Calculated properties

AlN(0001), with NH2 on three in four of the top Al atoms and NH3 on the rest, carrying the product of Mo(cht)(CO)3 → Mo(cht)(CO)2* + CO, reaction Mo(cht)(CO)2* + H2 → Mo(cht)(CO)2(H2) (which leaves the surface), 1.00 nm² cell, gas at 10 Pa | transition-state theory on rev-vdW-DF2//r2SCAN+rVV10 (remark: not checked against measurements; a higher saddle may lie on the way; an unconfirmed saddle; the polar slab has an unscreened field) | log10 of the net rate per site in s⁻¹ at 150 °C, for this reaction in the absence of competing ones: -3.3 | log10 of the net rate per site in s⁻¹ at 250 °C, for this reaction in the absence of competing ones: -1.9 | log10 of the net rate per site in s⁻¹ at 350 °C, for this reaction in the absence of competing ones: -0.9 | log10 of the net rate per site in s⁻¹ at 450 °C, for this reaction in the absence of competing ones: -0.2